DFT results

| Formula | System | Functional | Remark | Isotropic component of the ¹⁷O hyperfine tensor [MHz] | ¹⁷O hyperfine principal value (smallest in magnitude) [MHz] | ¹⁷O hyperfine coupling A_yy (intermediate-magnitude principal value) [MHz] | Principal ¹⁷O HFCC (largest in magnitude) [MHz] |
|---|---|---|---|---|---|---|---|
| amorphous In-Ga-Zn-O (In:Ga:Zn = 1:3:6) | O atom (neighbours Zn at 1.89 Å (which has 4 O), In at 2.03 Å (4 O), In at 2.06 Å (6 O); 3.86 Å from the defect) at an O vacancy (charge +1; the missing O was bonded to 1 In, 1 Ga and 1 Zn; nearest metals In at 2.1 Å, Ga at 2.2 Å, Zn at 2.4 Å, Zn at 3.2 Å and Ga at 3.2 Å) | HSE06 on r2SCAN geometries | not checked against measurements; a learned potential made the glass; it may ionize in a larger cell; this form is never the stable one in HSE06 | -37.7 | -29.5 | -29.8 | -53.8 |